Computed values

crystal & space group & case & theory & remark & result \\
\hline
Mn$_3$FeNi$_2$Al$_6$ & Cmmm & - & DFT (LDA) & - & density of states N(E) averaged over approximately E$_F$ ± 0.4 eV 0.581 states/eV per atom; spin polarisation near the Fermi level -28.72 %; largest on-site spin moment 2.073 μB \\
Ir$_2$Pd$_3$ & C2/m & - & OFR2 & - & density of states N(E) averaged over approximately E$_F$ ± 0.4 eV 1.270 states/eV per atom \\
Ti$_2$Mo$_2$S$_5$Te$_3$ & P3m1 & +2.25% uniaxial strain along [1-100] & DFT (LDA) & - & density of states N(E) averaged over approximately E$_F$ ± 0.4 eV 0.481 states/eV per atom \\
LaAuZn2Ge & Fmm2 & - & hybrid DFT (HSE06) & - & density of states N(E) averaged over approximately E$_F$ ± 0.4 eV 0.318 states/eV per atom \\
Pt$_4$Al$_3$GaGe$_4$ & P-43m & - & hybrid DFT (HSE06) & doubtful & density of states N(E) averaged over approximately E$_F$ ± 0.4 eV 0.329 states/eV per atom \\
Al$_2$NP & Pmm2 & - & DFT (LDA) & - & density of states N(E) averaged over approximately E$_F$ ± 0.4 eV 0.047 states/eV per atom \\
PtAlSn & F-43m & - & DFT (LDA) & doubtful & density of states N(E) averaged over approximately E$_F$ ± 0.4 eV 0.375 states/eV per atom \\
Ti$_2$Ir$_2$RhPt$_3$ & Fmmm & - & DFT (PBEsol) & - & density of states N(E) averaged over approximately E$_F$ ± 0.4 eV 0.511 states/eV per atom; Voigt–Reuss–Hill shear modulus 170.0 GPa; modulus of elasticity (Hill average) 426.4 GPa; maximum phonon frequency at Γ (simulation cell) 241.3 cm-1; formation energy referenced to the P4/mmm phases of TiIrPt$_2$ and TiIrRh$_2$ -20.73 meV per atom; ν$_H$ 0.254 \\
MgYAg$_2$ & P4/mmm & - & OFR2 & - & density of states N(E) averaged over approximately E$_F$ ± 0.4 eV 0.583 states/eV per atom \\
Ti3Ta2NbC6 & P-3m1 & - & hybrid DFT (HSE06) & - & density of states N(E) averaged over approximately E$_F$ ± 0.4 eV 0.241 states/eV per atom \\
Ti$_3$Mo$_3$Ge$_2$Si & P-62m & - & DFT (PBEsol) & - & density of states N(E) averaged over approximately E$_F$ ± 0.4 eV 0.780 states/eV per atom \\
Ga$_2$Al$_4$N$_5$P & P3m1 & +2.25% biaxial strain in the (11-20) plane & HSEsol+SOC & - & density of states N(E) averaged over approximately E$_F$ ± 0.4 eV 0.036 states/eV per atom; total energy per atom referenced to zero strain 12.99 meV per atom; average of the two in-plane principal stresses (tension taken as positive) 7.845 GPa \\
CV2 & P-3m1 & - & DFT (r2SCAN) & - & density of states N(E) averaged over approximately E$_F$ ± 0.4 eV 0.526 states/eV per atom; intraband plasma frequency ω$_p$ (isotropic average) 2.738 eV; basal-plane Drude plasma energy ħω_p 2.659 eV; c-axis Drude plasma frequency 2.888 eV; mean ρ$_0$ × λ over crystal directions 22.07 10⁻¹⁶ Ω m²; product of resistivity and electron mean free path in the ab plane 23.26 10⁻¹⁶ Ω m² \\
Ba$_3$SrBe$_2$As$_4$ & Cm & - & DFT (r2SCAN) & - & density of states N(E) averaged over approximately E$_F$ ± 0.4 eV 0.086 states/eV per atom; maximum phonon frequency at Γ (simulation cell) 517.3 cm-1; formation energy referenced to the Cmc21 phases of Sr$_2$BeAs$_2$ and Ba$_2$BeAs$_2$ 8.659 meV per atom \\
AuAg & Pmma & - & HSE12s & - & density of states N(E) averaged over approximately E$_F$ ± 0.4 eV 0.241 states/eV per atom \\
W$_2$Al$_2$S$_5$O$_3$ & P1 & - & DFT (PBEsol) & - & density of states N(E) averaged over approximately E$_F$ ± 0.4 eV 0.317 states/eV per atom; Voigt–Reuss–Hill shear modulus 52.42 GPa; modulus of elasticity (Hill average) 136.5 GPa; maximum phonon frequency at Γ (simulation cell) 821.6 cm-1; formation energy referenced to the P21/c phases of WAlO$_4$ and WAlS$_4$ 93.29 meV per atom; ν$_H$ 0.302 \\